Calculated properties

With HSE06, we obtain for BaSrSi4 [F-43m] (on the lattice of BaSrAl4) a calculated E$_g$^dir of 1.081 eV.

With SCAN0, we obtain for Rb2TiCl4Br2 [I4/mmm] (+0.8% biaxial strain in the (001) plane) a calculated E$_g$^dir of 4.078 eV.